{"formula": "H-terminated Si0.5Ge0.5(100)-(2×1) surface with one H per dimer atom", "case": "etch step F2(g) → F (on a further Si) + F (on the site's own Si and its neighbour Ge), with the surface's Si-Ge (the named bond) parted (the first reaction of F2 near the Si-Ge dimer bond of (*Ge)(*GeH)(*Si)SiH), at a site where one Si atom starts bonded to H at 1.49, Si at 2.36, Ge at 2.40, Ge at 2.45 Å, 1.22 nm² cell", "xc": "RPBE//r2SCAN+rVV10", "remark": "not checked against measurements; one random arrangement of the alloy", "reaction energy from the separated reactants to the product [eV]": -5.21}
{"formula": "CH3N(CH)CH2CH(CH3)O adsorbed on Ni(111)", "xc": "r2SCAN+rVV10//rev-vdW-DF2", "remark": "the same calculation in rev-vdW-DF2 missed its lab check", "formation energy relative to CH4(g), NH3(g), H2O(g) and H2(g) [eV]": 4.41}
{"formula": "aqueous oxidation of the Si-H bond of Si(OSiH3)(SiH3)(OH)-H (a cluster model of silicon with oxygen) by H2O2", "case": "3 further explicit waters, etchant at 1 mol/L, multistep oxidation", "xc": "PBE0-D3(BJ)/SMD//B3LYP-D4", "remark": "this method missed its lab check", "ΔG_RC relative to isolated reactants (T = 25 °C) [kJ/mol]": 21.8, "Gibbs energy of the addition intermediate at 25 °C measured from the isolated reactants [kJ/mol]": 58.3, "second transition-state free energy at 25 °C for oxygen–hydrogen bond formation with hydrogen transfer and cleavage of the Si–H and O–O bonds, referenced to infinitely separated reactants [kJ/mol]": 94.1, "Gibbs free energy change from the separated reactants to the product complex at 25 °C [kJ/mol]": -433.3}
{"formula": "bare Ru(0001)", "case": "O atom (bonded to H and C, and to Ru of the surface; donating an H bond to O) of intact adsorbed acetylacetone (enol), coverage 0.99 per nm²", "xc": "RPBE ΔSCF on r2SCAN+rVV10 geometries", "remark": "its lab check passed, but had no case like this", "O 1s binding energy (referenced to the Fermi level, calibrated to one measured line) [eV]": 532.62}
{"formula": "(2×1)-reconstructed Si(100) surface with each dimer bearing one H and one OH, the latter always on the same side of the row, and then 3.4 × 10¹⁴ cm⁻² of Cl put in place of OH", "case": "recoil ejection of Cl from the surface, kick along the outward normal to the Cl atom, which has 1 Cl-Si bond to the surface and is outermost, 1.18 nm² cell at 0 K", "xc": "PBEsol on r2SCAN geometries", "remark": "the same calculation in r2SCAN missed its lab check on differences between elements' cohesive energies", "ΔE for removal of neutral Cl to infinity (all atoms frozen) [eV]": 4.38}
{"formula": "InGaZnO4 (amorphous, quench rate = 3 K/ps)", "case": "O atom (bonded to 1 In, 1 Ga and 1 Zn; 3.26 Å from the defect) at interstitial H (charge -1; as H on metal; nearest metals Zn at 1.8 Å, Zn at 2.0 Å, Ga at 2.0 Å, Ga at 2.8 Å and Zn at 3.1 Å)", "xc": "LAK on r2SCAN geometries", "remark": "such values missed their lab check; a learned potential made the glass; usually not the lowest form at this charge", "oxygen-17 quadrupolar coupling C_Q [MHz]": 5.55}
{"formula": "orthorhombic WGe2 (tungsten digermanide)", "sg": "Pnma", "case": "r2SCAN structure, axes b < a < c", "xc": "LAK", "ρλ along the a axis at constant λ [×10⁻¹⁶ Ω m²]": 95.5, "(ρ₀λ)_b, constant mean free path [×10⁻¹⁶ Ω m²]": 65.4, "ρλ along the c axis at constant λ [×10⁻¹⁶ Ω m²]": 87.2, "ρλ product (constant mean free path, from the direction-averaged conductivity) [×10⁻¹⁶ Ω m²]": 80.6}
{"formula": "non-crystalline In–Ga–Zn oxide with [In]:[Ga]:[Zn] = 3:1:1", "case": "Zn atom (bonded to 3 O; to 4 O without the defect; 2.37 Å from the defect) at an O vacancy holding two H (charge 0; as two H on metals; the missing O was bonded to 2 In and 2 Zn; nearest metals Zn at 1.9 Å, In at 2.2 Å, Zn at 2.5 Å, In at 2.5 Å and Zn at 3.0 Å)", "xc": "r2SCAN", "remark": "not checked against measurements; a learned potential made the glass; with the core hole its sign may differ", "initial-state Zn 1s binding energy relative to the average for zinc in the defect-free film [eV]": 0.69, "defect-induced initial-state shift in the Zn 1s binding energy of the same atom [eV]": 0.77}
{"formula": "wurtzite Al0.75Sc0.25N with Y on 16.7% of the cation sites", "case": "(0001) film at +2% biaxial strain, one quasi-random Al28Sc12Y8N48 cell", "xc": "r2SCAN", "remark": "not checked against measurements", "ε_⊥^S (static, E ⊥ c)": 10.74, "static k value along c at fixed strain": 16.00}
{"formula": "single Li atom on Se-deficient freestanding monolayer 1H-WSe2, two neighbouring Se atoms removed from the top surface", "xc": "rev-vdW-DF2 on r2SCAN+rVV10 geometries", "remark": "not checked against measurements", "top-to-bottom penetration barrier (E_b) from the as-landed adsorbed state [eV]": 3.80, "ΔE‡ for upward passage through the sheet, relative to the landing site on the lower face [eV]": 3.40}
{"formula": "gas-phase ion-pair formation e⁻ + TiF4(OMe2) → TiF3(OMe2)⁺ + F⁻ + e⁻", "xc": "B2GP-PLYP-D3(BJ)//ωB97X-D3(BJ)", "remark": "not checked against measurements", "reaction threshold energy from thermochemistry at 0 K [eV]": 8.97}
{"formula": "one adsorbed Ir atom at an A-type step (square microfacet) of Ir(111) with an alternating Ir–Co step edge", "xc": "transition-state theory on RPBE with PBEsol's prefactor", "remark": "the same calculation in r2SCAN+rVV10 missed its lab check on barriers; the adatom is metastable, as it's lower once it enters or rearranges the surface; the added element's arrangement is assumed; the prefactor is assumed, and may be tenfold off", "k_ex,down per path (T = 25 °C) [s⁻¹]": 5.7e+08, "k_ex,down per path (T = 100 °C) [s⁻¹]": 3.1e+09, "k_ex,down per path (T = 250 °C) [s⁻¹]": 2.2e+10, "k_ex,down per path (T = 400 °C) [s⁻¹]": 6.4e+10}
{"formula": "Si dangling bond with two C back-bonds and one N back-bond near the nitridated SiO2/4H-SiC(11-20) interface", "case": "0.6 Å into the 4H-SiC from interface 1, total charge 0, reaction: Si• + H2 → Si-H + H", "xc": "LC-ωPBE + transition-state theory with a kT/h prefactor", "remark": "one path at one site in one model; the same calculation in HSE06 missed its lab check", "log10 of the forward rate constant (s⁻¹) from the ZPE-corrected barrier at 125 °C": 7.6, "log10 of the forward rate constant (s⁻¹) from the ZPE-corrected barrier at 400 °C": 10.0}
{"formula": "gaseous SOF3", "case": "name: trifluorooxosulfur", "xc": "binary-encounter-Bethe (BEB) theory on Hartree-Fock orbitals with an ωB97M-V threshold", "remark": "not checked against measurements", "maximum total electron-impact ionization cross section [Å²]": 6.26, "E(σ_max) for electron-impact ionization [eV]": 118}
{"formula": "Ga-Zn-O in the amorphous phase (Ga:Zn at. ratio 1:1)", "case": "O atom (bonded to 2 Ga and 1 Zn at 1.84 to 1.95 Å) (the higher in coupling of 2 such), defect-free, quenched sample 2", "xc": "HSE06 on r2SCAN geometries", "remark": "such values missed their lab check; a learned potential made the glass", "oxygen-17 quadrupolar coupling C_Q [MHz]": 6.04}
{"formula": "reaction Ti(N(CH3)2)2* + H* → Ti(N(CH3)2)* + HN(CH3)2* on N/Ti-terminated TiN(100)", "xc": "r2SCAN+rVV10//rev-vdW-DF2", "remark": "this method puts whole depositions too far uphill", "ΔE_rxn (species adsorbed separately) [eV]": 1.18}
{"formula": "amorphous In-Ga-Zn oxide (In:Ga:Zn = 5:1:3)", "case": "O atom (neighbours Ga at 1.83 Å (which has 3 O), In at 2.13 Å (5 O), In at 2.31 Å (5 O); 2.75 Å from the defect) at an O vacancy (charge +1; the missing O was bonded to 1 Ga and 2 Zn; nearest metals Ga at 1.8 Å, Zn at 2.0 Å, Zn at 2.2 Å, In at 2.9 Å and Ga at 3.4 Å)", "xc": "r2SCAN", "remark": "a learned potential made the glass; this form is never the stable one in HSE06", "s-projected atomic spin population (PAW sphere) [electrons]": 0.003, "spin-up minus spin-down p occupancy of the atom's PAW sphere [electrons]": 0.054}
{"formula": "reaction WCl5(g) + 9/2 SiH2Cl2(g) → WSi2(s) + 5/2 SiCl2(g) + 9 HCl(g)", "xc": "optB88-vdW//rev-vdW-DF2", "remark": "this method missed its lab check, putting depositions too far uphill", "E_elec(products) − E_elec(reactants) [eV]": 6.92, "ΔG_rxn (200 °C, each gas at 1 bar) [eV]": 2.94, "ΔG_rxn (300 °C, each gas at 1 bar) [eV]": 2.17, "ΔG_rxn (400 °C, each gas at 1 bar) [eV]": 1.40}
{"formula": "alpha-Al2O3", "sg": "R-3c", "case": "Mg on Al's site next to interstitial H, charge +1, spin 1/2, about C1 symmetry, nucleus: Al with 6 O at 1.84 to 2.05 Å, 1.99 Å from the atom with the most spin", "xc": "DD-PBE0 on HSE06 geometries", "remark": "this charge is never the stable one; the sign means little, as η is near 1", "²⁷Al C_Q [MHz]": -5.94}
{"formula": "regular Si-O bond near the interface of SiO2 on Si0.5Ge0.5(001) strained to Si", "case": "0.6 Å into the Si0.5Ge0.5 from interface 1, total charge 0, reaction: Si-O + H2 → Si-H + H-O", "xc": "r2SCAN", "remark": "one path at one site in one model; not checked against measurements", "ΔE_TS vs. neutral site + H2(g) [eV]": 2.56, "energy change from the isolated neutral site and gaseous H2 to the final state [eV]": 1.89}
{"formula": "cubic perovskite strontium titanium oxide", "case": "O-site As (As_O)", "xc": "r2SCAN", "Q_Bader(As), q = +5 [e]": 1.51, "Q_Bader(As), q = +3 [e]": 0.61, "Q_Bader(As), q = +1 [e]": -0.38, "Q_Bader(As), q = -1 [e]": -1.22}
{"formula": "a shorted capacitor of polar (Pca21) Hf0.5Zr0.5O2 (001) between Ta-ended TaN(111) electrodes", "case": "8 cation planes thick, ordered alloy, rock-salt TaN strained to fit the film, abrupt single-domain model, polarization counted from cubic fluorite", "xc": "TASK on r2SCAN+rVV10 geometries", "remark": "the same calculation in r2SCAN+rVV10 missed its lab check; an electrode reconstructed; includes any change in the interface's bonding", "electron barrier change ΔΦ_n upon polarization switching (away from the electrode minus toward it) [eV]": -0.74}
{"formula": "substitutional Mn at a site 2.2 Å below the Ta(110) surface", "xc": "rev-vdW-DF2", "remark": "a lower magnetic state may have been missed", "Mn height above the topmost atoms of the clean surface [Å]": -2.26, "deviation of the manganese atom from the regular lattice position [Å]": 0.02, "distance from the manganese atom to its nearest tantalum neighbor [Å]": 2.57, "Bader charge of the manganese atom [e]": -0.51, "maximum host-atom displacement [Å]": 0.23}
{"formula": "clean Mo(110)", "case": "benzotriazole adsorbed, 1.12 nm² cell, gas at 10 Pa", "xc": "transition-state theory on rev-vdW-DF2//r2SCAN+rVV10", "remark": "this method missed its lab check on desorption", "log10 θ_mol,eq (fractional, non-reactive) at 250 °C": 0.0}